AlN, complex formed by nitrogen-site carbon and aluminum-site hafnium, charge +1, spin 1/2, about C3v symmetry, nucleus: Al with 4 N at 1.89 Å, 4.26 Å from the atom with the most spin, mean of 6 alike
functional: HSE06
²⁷Al C<sub>Q</sub>: 1.11 MHz
quadrupolar asymmetry parameter η<sub>Q</sub>: 0.73
atomic spin population (Voronoi partitioning): 0.002 electrons
spin-up minus spin-down p occupation in the atom's PAW sphere: 0.001 electrons
atomic d spin population ρ<sub>d</sub> (PAW sphere): 0.001 electrons

α-Al<sub>2</sub>O<sub>3</sub> (space group R-3c, No. 167), aluminum-site sodium, charge -1, spin 1/2, about C1 symmetry, nucleus: Al with 6 O at 1.86 to 1.97 Å, 2.92 Å from the atom with the most spin
functional: HSE06
²⁷Al C<sub>Q</sub>: 1.30 MHz
quadrupolar asymmetry parameter η<sub>Q</sub>: 0.14
atomic spin population (Voronoi partitioning): -0.003 electrons
PAW-sphere s spin population of the atom: -0.001 electrons
spin-up minus spin-down p occupation in the atom's PAW sphere: -0.001 electrons